Calculated properties

Q: What does HSE06 give for the Ir_Al defect in sapphire (Al2O3) (charge -2, spin 1, about C3 symmetry, nucleus: O with 4 Al at 1.80 to 2.08 Å, 4.25 Å from the atom with the most spin, mean of 3 alike) (remark: this charge is never the stable one)?
A: The ¹⁷O principal hyperfine coupling constant (smallest in magnitude) is -1.92 MHz, the ¹⁷O A-tensor eigenvalue of intermediate magnitude is -1.99 MHz, the ¹⁷O principal hyperfine coupling constant (largest in magnitude) is -2.80 MHz and the core-polarisation term of the isotropic ¹⁷O HFCC is 0.11 MHz.

Task: estimate the HSE06 result for the (Si_Hf–Sr_Hf) defect complex in monoclinic HfO2 (space group No. 14) (charge -1, spin 1/2, about C1 symmetry, nucleus: O with 3 Hf at 2.05 to 2.12 Å, 2.68 Å from the atom with the most spin) (remark: this charge is never the stable one).
Answer: ¹⁷O principal hyperfine coupling constant (smallest in magnitude) -1.58 MHz, ¹⁷O A-tensor eigenvalue of intermediate magnitude -1.70 MHz, ¹⁷O principal hyperfine coupling constant (largest in magnitude) -11.1 MHz and core-polarisation term of the isotropic ¹⁷O HFCC 2.43 MHz

Q: What does HSE06 give for Al on Zr's site next to a vacancy of O in monoclinic ZrO2 (space group P21/c) (charge 0, spin 1/2, on the O site with 3 Zr at a mean 2.09 Å, about C1 symmetry, nucleus: O with 3 Zr at 2.05 to 2.15 Å, 4.55 Å from the atom with the most spin)?
A: The ¹⁷O principal hyperfine coupling constant (smallest in magnitude) is -2.33 MHz, the ¹⁷O A-tensor eigenvalue of intermediate magnitude is -2.75 MHz, the ¹⁷O principal hyperfine coupling constant (largest in magnitude) is -13.1 MHz and the core-polarisation term of the isotropic ¹⁷O HFCC is 2.31 MHz.